monoclinic Hf5La3TlSe3S10 in C2/m by DFT (r2SCAN) -> volume 24.5 A^3/atom
monoclinic Ni15MgLa47N in Cm by DFT (r2SCAN) -> volume 30.2 A^3/atom
MgBeSi2P4 in Pc by HSEsol -> volume 18.4 A^3/atom
hexagonal RhBO3 in P-62c by DFT (r2SCAN) -> volume 9.6 A^3/atom